First-principles data

crystal; space group; method; result
ScCoNiIn; F-43m, No. 216; r2SCAN; "average Bader charge of Sc 1.50 e; average Bader charge of Co -0.56 e; average Bader charge of Ni -0.84 e; average Bader charge of In -0.10 e"
Ac2FeNpO8; P-1; r2SCAN+U; conduction-band effective mass along a 9.7 mₑ
Fr2CrBr4; I4/mmm; HSE06; computed electronic band gap 0.55 eV
KSrScBr6; P-31c, No. 163; r2SCAN+rVV10; "average Bader charge of K 0.86 e; average Bader charge of Sr 1.59 e; average Bader charge of Sc 1.94 e; average Bader charge of Br -0.73 e"
La4RuCl5; C2/m; r2SCAN+rVV10; "average Bader charge of La 1.54 e; average Bader charge of Ru -2.13 e; average Bader charge of Cl -0.80 e"
Cs2KMn3F12; C2/c, No. 15; r2SCAN+U; "elastic modulus c11 68.0 GPa; elastic modulus c12 27.1 GPa; elastic modulus c13 14.8 GPa; elastic modulus c22 67.3 GPa; elastic modulus c23 14.3 GPa; elastic modulus c33 46.3 GPa"
ZrRu3Ga2; P4/mmm, No. 123; r2SCAN; (ρλ)_max (worst transport axis) 10.2 ×10⁻¹⁶ Ω m²
CsK2TaTe4; I-42m; r2SCAN+rVV10; "EFG tensor eigenvalue Vzz for Cs -8.73 ×10²¹ V/m²; cesium electric field gradient (EFG) asymmetry parameter 0.00; Cs quadrupolar coupling magnitude 0.724 MHz; max. NQR freq. (Cs) 0.155 MHz; EFG tensor eigenvalue Vzz for K -2.25 ×10²¹ V/m²; potassium electric field gradient (EFG) asymmetry parameter 0.27"
K2TbYSe4; P2/m; r2SCAN+rVV10; average electron effective mass 0.54 mₑ
YScAg2; Fm-3m, No. 225; r2SCAN; "nearest-neighbour Sc–Ag distance 3.05 Å; nearest-neighbour Y–Ag distance 3.05 Å"
CdGaAlS4; I-4, No. 82; r2SCAN; average electron effective mass 0.28 mₑ
PuH2Cl; R-3m, No. 166; r2SCAN+rVV10; basal-plane hole effective mass 6.4 mₑ